We ran r²SCAN ΔSCF on r²SCAN+rVV10 geometries on a Cl atom (bonded to 2 Hf of the surface) of the adsorbed product of the step SiCl4 → SiCl3* + Cl* on bare (-111) surface of monoclinic HfO2 (coverage 0.76 × 10¹⁴ cm⁻²) (remark: its lab check passed, but had no case like this; the product may have lower forms) and found that its core-level Cl 2p3/2 binding energy (from the vacuum level of the adsorbate-free surface, calibrated to one measured line) is 203.41 eV.